- interstitial O in a-InGaZnO4 at a reduced density of 5.24 g/cm³, at a site where it rests at charge 0 as a peroxide ion, with O bonded to Ga at 1.94 Å, Ga at 1.97 Å, and O bonded to Zn at 1.97 Å, In at 2.34 Å: HSE06 (relaxed in HSE06) (remark: a learned potential made the glass; not checked against measurements, and a related check on crystals missed; one site in one model; includes a lasting rearrangement of the glass) effective two-electron correlation energy (U_eff) -0.24 eV
- a Si dangling bond (backed by two O and one Si) near the interface of SiO2 on Si0.75Ge0.25(110) strained to Si, 1.4 Å into the amorphous SiO2 from interface 1: hybrid DFT (HSE06) (remark: one site in one model; this method missed its lab check) Hubbard U of the defect level, U_eff, with q = 0 as the middle charge state 0.88 eV